First-principles data

We ran rVV10 on monoclinic CdIn₇Se₈ (Cm) (far pair) and found that its interaction energy of the pair (negative for attraction) is 0.050 eV.
When the (001) surface of triclinic CuTa₂O₆ (P1̄) (17.8 Å film) is calculated with HSE (remark: not the ground state), the computed band gap is 3.7 eV. When bulk CuTa2O6 (phase not stated) is measured, the band gap is 2.4 eV (approximate).
We ran r²SCAN on Rb4KF5 (I4/mmm) (remark: doubtful) and found that its hole mass (harmonic mean over directions) is 2.950 m_e.
We ran MS-PBEl on the (110) surface of D03 V₃Al (4.2 Å film) and found that its density of states within about 0.2 eV of the Fermi level is 0.996 states/eV per atom.